DFT results

DFT (r2SCAN) gives a Ge vacancy near the interface of SiO2 on relaxed Si0.75Ge0.25(001) (7.9 Å into the Si0.75Ge0.25 from interface 1, at a site bonded to 1 Ge + 3 Si) (remark: one site in one model; one charge is only metastable; the same calculation in HSE06 missed its lab check) an E(+2/+1) − E<sub>V</sub>, with E<sub>V</sub> of Si<sub>0.75</sub>Ge<sub>0.25</sub> of -0.48 eV and an E(+1/0) − E<sub>V</sub>, with E<sub>V</sub> of Si<sub>0.75</sub>Ge<sub>0.25</sub> of -0.05 eV.